Simulation summary

monoclinic HfO2 (P21/c), F on O's site next to S on O's site, charge -1, on the O site with 3 Hf at 2.04 to 2.14 Å, atom: Hf with 5 O at 2.12 to 2.21 Å, 1 F at 2.36 Å and 1 S at 2.36 Å, 2.2 Å from the defect; r²SCAN; Bader charge of Hf (ground state): 2.20 e; change in the Bader charge of Hf (from the perfect crystal): -0.45 e